Formula, Symmetry, Method, Remark, Result
monoclinic Zn4CdMg3O8, Pm, DFT (PBEsol), doubtful: the differences between the cells may be largely numerical noise or rounding, average electron effective mass 0.21 m0
GaAlNAs, Pmm2, DFT (PBEsol), -, formation energy -0.38 eV/atom